Calculated properties

crystal; symmetry; system; functional; remark; result
LaRu2GeN(100) slab; No. 63; 3.9-Å-thick slab; EV93; -; average DOS within approximately ±0.2 eV of the Fermi level 0.629 states/eV per atom
ZrRhCuIn; -; thin film exposing the (110) face, approximately 9 Å thick; PBEsol; -; average DOS within approximately ±0.2 eV of the Fermi level 0.708 states/eV per atom
Li2CaGe(110) slab; No. 225; 13.9-Å-thick slab; WC; -; average DOS within approximately ±0.2 eV of the Fermi level 0.107 states/eV per atom
NbW4Mo5(110) slab; No. 123; 8.9-Å-thick slab; HSE06; -; average DOS within approximately ±0.2 eV of the Fermi level 0.551 states/eV per atom
barium vanadium sulfide(110) slab; No. 36; 23.0-Å-thick slab; AM05; -; "average DOS within approximately ±0.2 eV of the Fermi level 0.627 states/eV per atom; spin polarisation in the vicinity of the Fermi level 76.76 %; max. atomic spin moment m_s 0.569 Bohr magnetons"
IrCo2Al; P4/mmm; (110) surface, 3.7 Å film; r2SCAN+rVV10; -; "average DOS within approximately ±0.2 eV of the Fermi level 0.496 states/eV per atom; spin polarisation in the vicinity of the Fermi level 2.56 %; max. atomic spin moment m_s 1.783 Bohr magnetons"
YSc2Al6; P6/mmm; (10-10) surface, 13.4 Å film; r2SCAN+SOC; -; average DOS within approximately ±0.2 eV of the Fermi level 0.506 states/eV per atom
V4AuCuC2(11-20) slab; No. 187; 5.8-Å-thick slab; r2SCAN; -; average DOS within approximately ±0.2 eV of the Fermi level 0.853 states/eV per atom
Sc3ZnAl2; No. 123; -; vdW-DF3-opt2; -; average DOS within approximately ±0.2 eV of the Fermi level 0.543 states/eV per atom
CaHfIr(100) slab; No. 129; 11.2-Å-thick slab; vdW-DF-C09; -; average DOS within approximately ±0.2 eV of the Fermi level 0.983 states/eV per atom
Sc3Se(001) slab; No. 63; 4.2-Å-thick slab; r2SCAN+D3(BJ)-ATM+SOC; -; average DOS within approximately ±0.2 eV of the Fermi level 1.360 states/eV per atom
Fe4Co3(0001) slab; No. 166; 11.3-Å-thick slab; PBEsol; -; "average DOS within approximately ±0.2 eV of the Fermi level 0.706 states/eV per atom; spin polarisation in the vicinity of the Fermi level -47.50 %; max. atomic spin moment m_s 3.000 Bohr magnetons"
BaAg2BSe4(100) slab; No. 121; 13.6-Å-thick slab; PBEsol; -; average DOS within approximately ±0.2 eV of the Fermi level 0.385 states/eV per atom
Ba2AgCu(010) slab; No. 11; 6.9-Å-thick slab; r2SCAN+rVV10; -; average DOS within approximately ±0.2 eV of the Fermi level 0.792 states/eV per atom
TiTaNbIr(110) slab; No. 216; 6.7-Å-thick slab; MS-B86bl; -; average DOS within approximately ±0.2 eV of the Fermi level 1.135 states/eV per atom
iridium monoboride; -; thin film exposing the (11-20) face, around 14 angstroms thick, outermost iridium swapped out for nickel; HSE06; -; average DOS within approximately ±0.2 eV of the Fermi level 0.206 states/eV per atom
TaCrGe; -; thin film exposing the (10-10) face, approximately 12 Å thick, indexed in the ordered unit cell, with W on the outermost Ta sites; PBEsol; -; "average DOS within approximately ±0.2 eV of the Fermi level 0.580 states/eV per atom; spin polarisation in the vicinity of the Fermi level -22.81 %; max. atomic spin moment m_s 2.042 Bohr magnetons"
Hf3Sb; I-4; (110) surface, 15.7 Å film; r2SCAN; -; average DOS within approximately ±0.2 eV of the Fermi level 0.778 states/eV per atom
Ag4Al3(100) slab; No. 71; 6.1-Å-thick slab; PBEsol; doubtful; average DOS within approximately ±0.2 eV of the Fermi level 0.449 states/eV per atom
IrAl3; P63/mmc; -; rMS-RPBEl; -; average DOS within approximately ±0.2 eV of the Fermi level 0.234 states/eV per atom
Ti4IrAu; No. 123; -; LDA; -; average DOS within approximately ±0.2 eV of the Fermi level 0.517 states/eV per atom
WRu3(100) slab; No. 139; 3.8-Å-thick slab; TM; -; average DOS within approximately ±0.2 eV of the Fermi level 1.626 states/eV per atom
Sc2Ti2Ge2N; I4/mmm; (100) surface, 6.0 Å film; LDA; -; average DOS within approximately ±0.2 eV of the Fermi level 1.051 states/eV per atom
Ca3Mg3In2Ga; -; thin film exposing the (10-10) face, approximately 14 Å thick, indexed in the unit cell of the ordered structure; HISS; doubtful; average DOS within approximately ±0.2 eV of the Fermi level 0.418 states/eV per atom
MnFe2Co3(010) slab; No. 65; 4.0-Å-thick slab; PBEsol; -; "average DOS within approximately ±0.2 eV of the Fermi level 1.004 states/eV per atom; spin polarisation in the vicinity of the Fermi level -34.07 %; max. atomic spin moment m_s 3.111 Bohr magnetons"
PdIn; C2/m; (100) surface, 6.6 Å film; r2SCAN; doubtful; average DOS within approximately ±0.2 eV of the Fermi level 0.346 states/eV per atom
Y2NiAl4Si2(101) slab; No. 139; 8.0-Å-thick slab; PBEsol; doubtful; average DOS within approximately ±0.2 eV of the Fermi level 0.529 states/eV per atom
Mo3Cr4; I4/mmm; (110) surface, 8.4 Å film; HISS; -; average DOS within approximately ±0.2 eV of the Fermi level 0.566 states/eV per atom
Th2Pd2In; P4/mbm; -; r2SCAN; -; average DOS within approximately ±0.2 eV of the Fermi level 0.692 states/eV per atom
Ni2AgSi; P4/mmm; (110) surface, 5.8 Å film; r2SCAN; -; average DOS within approximately ±0.2 eV of the Fermi level 0.518 states/eV per atom
Ca3NiAl3Si2(10-10) slab; No. 189; 11.8-Å-thick slab; HSE06; -; average DOS within approximately ±0.2 eV of the Fermi level 0.485 states/eV per atom
Pd2AsTe(11-20) slab; No. 187; 9.9-Å-thick slab; HSEsol; doubtful; average DOS within approximately ±0.2 eV of the Fermi level 0.352 states/eV per atom